[PBEsol] Cu in Fm-3m, antimony impurity atom on the (111) facet, fcc-site adsorption of Sb on the 12.4 Å wide terraces of unreconstructed (557), A steps ({100} microfacets), 1 adatom per 7.6 Å of step: height above the unrelaxed terrace = 1.94 Å, shortest Sb-Cu distance = 2.51 Å